At the r2SCAN meta-GGA level, HfTaRu2O8 (space group C2/m) shows an atomic volume of 11.4 Å^3/atom.